compound & space group & functional & energy of the dominant peak in the electron energy-loss spectrum from time-dependent DFT [eV] \\
\hline
ScB6 & Pm-3m & time-dependent r²SCAN & 21.5 \\
K3LiIrO4 & C2/c & time-dependent r²SCAN & 30.9 \\
Ag2FeSiS4 & Pmn21 & time-dependent r²SCAN & 19.2 \\
orthorhombic InS & - & time-dependent r²SCAN & 15.4 \\
ScAl2B6 & P6/mmm & time-dependent r²SCAN & 22.0 \\
SrAlRuO5 & C2/c & time-dependent r²SCAN & 31.3 \\
VP2 & C2/m & time-dependent r²SCAN & 22.0 \\
Fe5Al3 & Im-3m & time-dependent r²SCAN & 20.1 \\
B2 FeCo & Pm-3m & time-dependent r²SCAN & 25.4 \\
MgCr2V2S8 & Imm2 & time-dependent r²SCAN & 21.6 \\
Cs2ReCl6 & Fm-3m & time-dependent LDA & 22.9 \\
TiNbC2 & R-3m & time-dependent r²SCAN & 23.9 \\